First-principles data

r2SCAN gives ZnNi5Te (P4/mmm, tetragonal) a Fermi-level DOS including spin-orbit effects of 0.38 per eV per atom.